{"formula": "AgZnGaTe₃", "sg": "Cm, monoclinic", "xc": "r2SCAN+rVV10", "formation enthalpy [eV per atom]": -0.36}
{"formula": "sulvanite-type Cu₃TaTe₄", "case": "Taᵢ center", "xc": "HSE06", "(1+/2+) double donor level above the valence band [eV]": 0.42, "(1+/2+) double donor level below the conduction band [eV]": 1.30, "(0/1+) donor level above the valence band [eV]": 1.17, "donor ionization energy (0/1+) [eV]": 0.54, "acceptor ionization energy (1-/0) [eV]": 1.53, "(1-/0) acceptor level below the conduction band [eV]": 0.19}